crystal & symmetry & method & average distance from the Nb site to its 12 nearest neighbors [angstrom] \\
\hline
Ti6NbMoGe4 (titanium niobium molybdenum germanide) & C2/m, monoclinic & DFT (r2SCAN) & 2.822 \\